DFT results

[one-shot HSE06 on r2SCAN+rVV10 orbitals and geometries] m-HfO2 (-111) slab in vacuum (P21/c, 6 cation layers), bare, doped with 2 Sm for Hf and 1 O vacancy per 44 Å² cell, dopants in the second cation layer (remark: not checked against measurements; includes a move of the O vacancy to the surface): solution energy (taking up bixbyite Sm2O3 and giving off monoclinic HfO2) = 0.394 eV per Sm